r²SCAN run on InAl11O17 in P63/mmc finished: static dielectric constant κ = 14.5